Calculated properties

Ag1 In1 Se4 Sn1 (space group #82) / r2SCAN+rVV10 / barycentre of the filled part of the Sn 5s band referenced to the valence band edge Ev: -7.91 eV / Sn 5p orbital occupancy per atom: 2.0 / Se 4p orbital occupancy per atom: 4.5 / barycentre of the filled part of the Se 4p band referenced to the valence band edge Ev: -2.39 eV
Ge1 Li1 Te3 V1 (space group #11) / r2SCAN+rVV10 / barycentre of the filled part of the Te 5s band referenced to the valence band edge Ev: -11.22 eV / Te 5p orbital occupancy per atom: 4.5 / barycentre of the filled part of the Te 5p band referenced to the valence band edge Ev: -2.74 eV
Be1 Rb1 Te3 Y1 (space group #63) / r2SCAN+rVV10 / barycentre of the filled part of the Te 5p band referenced to the valence band edge Ev: -2.03 eV
RbPbCuS2 (space group P2/c) / r2SCAN+rVV10 / barycentre of the filled part of the Cu 3d band referenced to the valence band edge Ev: -2.27 eV / S 3p orbital occupancy per atom: 4.9 / barycentre of the filled part of the S 3p band referenced to the valence band edge Ev: -2.46 eV